Simulation summary

Crystal  Space group  System  Method  Remark  Result
O_i defect in amorphous In-Ga-Zn oxide, cation ratio In:Ga:Zn = 5:1:6  -  at a site where it rests at charge 0 as a peroxide ion, with O bonded to Zn at 2.05 Å, Zn at 2.16 Å, In at 2.22 Å, and O bonded to Zn at 1.94 Å, Zn at 2.24 Å, In at 2.32 Å, Zn at 2.46 Å  HSE06 (relaxed in HSE06)  a learned potential made the glass; not checked against measurements, and a related check on crystals missed; the RPA puts such levels lower in energy; one site in one model  charge-state transition level (0/2−) under the CBM 0.73 eV
amorphous oxide of In and Zn in the atomic ratio 1:3  -  Zn atom (bonded to 4 O; 3.60 Å from the defect) at an O vacancy holding one H (charge +1; as H on metal; the missing O was bonded to 2 In and 1 Zn; nearest metals Zn at 1.8 Å, In at 2.1 Å, Zn at 2.7 Å, In at 2.7 Å and Zn at 2.9 Å)  HSE06 on r2SCAN geometries  such values missed their lab check; a learned potential made the glass; includes a lasting rearrangement of the glass  ⁶⁷Zn NMR quadrupolar coupling parameter C_Q -15.0 MHz
a-InGaZnO (In:Ga:Zn = 4:2:3)  -  In atom (bonded to 5 O; 3.93 Å from the defect) at an O vacancy holding one H (charge -1; as H on metal; the missing O was bonded to 1 In, 1 Ga and 1 Zn; nearest metals Ga at 1.4 Å, In at 1.8 Å, Zn at 2.2 Å, In at 3.2 Å and Zn at 3.3 Å)  LAK on r2SCAN geometries  such values missed their lab check, which had only other elements; a learned potential made the glass; it may ionize in a larger cell; metals trap two of the electrons, and in HSE06 such forms are almost never as stable as charge +1  ¹¹⁵In quadrupolar coupling constant C_Q -243 MHz
Si(100)-2×1 fully covered by Cl-Si-Si-Cl dimers  -  one impact of a neutral 5 eV H atom, incident along the normal, on a line that passes 1.91 Å from Si 1.2 Å below the top and 0.14 Å from Si 2.5 Å below the top, slab at 0 K, at the moment of the greatest force on the projectile  RPBE on r2SCAN geometries  not checked against measurements; one trajectory, not a mean  E_pot − E_pot(slab at rest, projectile at ∞) 4.94 eV
gaseous MoO2MeCl⁺  -  doublet, rearranged, cation of: chloro(methyl)dioxomolybdenum  ωB97X-D3(BJ)  -  Hirshfeld charge q(Mo) 1.08 e; Hirshfeld charge q(O) per atom -0.20 e; Hirshfeld charge q(Cl) -0.01 e; Hirshfeld spin population on the Mo atom 0.93; lowest Hirshfeld spin population among the oxygen atoms 0.00; maximum Hirshfeld spin population on a single O atom 0.03
zinc blende indium arsenide  -  Ba_In  DD-RSH-CAM  this method missed its lab check  most positive stable charge 1 e; lowest thermodynamically stable charge state 0.00 e
Ta2O5 in non-crystalline form  -  one Ar atom, energetically preferred site in one glass model, centered 2.35 Å from the nearest atom of the unperturbed network, closest approach Ar–O at 2.63 Å, guest at rest  r2SCAN+rVV10  a learned potential made the glass  highest harmonic eigenfrequency of the guest with the glass immobilised 210 cm⁻¹; ω_harm of the guest (2nd highest mode, fixed host) 170 cm⁻¹; ω_harm of the guest (3rd highest mode, fixed host) 120 cm⁻¹
bulk monoclinic (P21/c) HfO2  -  clamped to the polar phase's lattice in its (001) plane, twofold axis a along the polar phase's long axis  r2SCAN+rVV10  not checked against measurements  edge a of its 12-atom cell 5.221 Å; edge b of its 12-atom cell 5.012 Å; edge c of its 12-atom cell 5.230 Å
clean (100) surface of Si0.5Ge0.5 with a p(2×2) arrangement of buckled dimers  -  one impact of a neutral 50 eV Ar atom, incident at 75° from the normal, on a line that passes 1.98 Å from Ge at the top and 1.95 Å from Si 0.9 Å below the top, slab at 0 K  r2SCAN molecular dynamics  one trajectory, not a mean  maximum penetration depth of Ar below the topmost surface atom (negative if above it) -1.44 angstrom; closest-approach distance r_min of the projectile to any germanium atom 2.05 angstrom; closest-approach distance r_min of the projectile to any silicon atom 2.49 angstrom; maximum Si recoil energy in the slab 0.10 eV; maximum Ge recoil energy in the slab 0.58 eV
Co  P63/mmc  cleavage through a sheet of Si on Co sites in the (0001) plane, 4.78 Si per nm² or 1 per 4 primitive cells of the plane, neutral cell, cut between atomic planes 1.98 Å apart  r2SCAN on rescaled PBEsol geometries  not checked against measurements  W_sep(with Si) − W_sep(pure) per Si atom for rigid cleavage -0.72 eV; rigid-block cohesive strength estimated at the separation of maximum traction in PBEsol 31.3 GPa; relative change in peak traction with respect to the pure crystal, estimated at the PBEsol peak opening -9.9 %
HfO2 (monoclinic, (010) orientation) between TiN(001) electrode layers  -  O atom (bonded to 3 Hf at 2.02 to 2.09 Å; 2.5 Å from the defect's centre; 4.3 Å into the monoclinic HfO2(010) from the electrode's outer plane) at interstitial O (2.1 Å into the monoclinic HfO2(010) from the electrode's outer plane) in a stack  r2SCAN ΔSCF  atoms' shifts narrowly missed their lab check; one small model of the interface; the stack has a lower, rebuilt form; includes a wider rearrangement of the stack; atoms move off their sites; the oxide's binding energies are probably too high  binding energy of the oxygen 1s core level from the Fermi energy, calibrated using one experimental line 530.92 eV
methylated amorphous SiO2 with 2.8 Si-CH3/nm² and 1.4 OH/nm² (model of SiOCH)  -  reaction OH* + BuCCH → C6H9* + H2O (BuCCH = 1-hexyne), cell footprint 1.45 nm², gas pressure set to 10 Pa  transition-state theory on r2SCAN+rVV10  this method missed its lab check on sticking probabilities; one patch of a glass that a learned potential made; the slab may have a lower form; with estimated vibrations  log10 A (s⁻¹), reaction from the adsorbed state, 250 °C 12.0; log10(k/s⁻¹) from the adsorbed state at 250 °C -9.5
low-density a-InGaZnO4 (ρ = 5.53 g/cm³)  -  O atom (bonded to 1 Ga and 2 Zn; to 1 In, 1 Ga and 2 Zn without the defect; 2.67 Å from the defect) at an O vacancy (charge +2; the missing O was bonded to 1 Ga and 2 Zn; nearest metals Zn at 2.3 Å, Ga at 2.3 Å, Ga at 3.0 Å, Zn at 3.2 Å and Ga at 3.8 Å)  LAK on r2SCAN geometries  such values missed their lab check; a learned potential made the glass; includes a lasting rearrangement of the glass  NQCC C_Q for ¹⁷O 4.65 MHz
Al2O3 on (0001) GaN  -  O atom (bonded to 2 Al at 1.81 to 1.90 Å and 1 Ga at 1.87 Å; 2.7 Å from the defect's centre; 0.8 Å into the amorphous Al2O3 from the interface at the Ga face (0001) of GaN) at an O vacancy (charge 0; 0.8 Å into the amorphous Al2O3 from the interface at the Ga face (0001) of GaN) in a stack  PBEsol ΔSCF on HSE06 geometries  atoms' shifts narrowly missed their lab check; one small model of the interface; the glass has partly ordered  O 1s binding energy shift relative to the average inside the defect-free amorphous Al2O3 -0.82 eV; initial-state term of the O 1s XPS chemical shift, measured from the mean peak position within the amorphous Al2O3 layer of the model without the defect -0.16 eV; final-state relaxation component of the oxygen 1s photoemission shift from the average line inside the amorphous Al2O3 before the defect is introduced -0.66 eV
Mo(110) (clean surface)  -  N atom (in C2H6N; bonded to 2 C, and to 2 Mo of the surface) of the adsorbed product of the step SiMe3(NMe2) → SiMe3* + NMe2*, surface coverage 0.89 nm⁻²  PBEsol ΔSCF on r2SCAN+rVV10 geometries  its lab check passed, but had no case like this; the product may have lower forms  binding energy Eb of the nitrogen 1s level with respect to the Fermi energy after calibration to one experimental line 398.64 eV
hydroxylated α-Al2O3(0001) surface with 15.3 bridging OH groups per nm²  -  band of the rock of CH3 bonded to O (2 modes per cell) at the reacting site after the step O-H* + Hf(MeCp)2Me(OMe) → O-Hf(MeCp)2(OMe)* + CH4, cell covering 1.4 square nanometres  r2SCAN+rVV10  not checked against measurements; the product may have lower forms  IR intensity per cell with the field normal to the surface 3.1 km/mol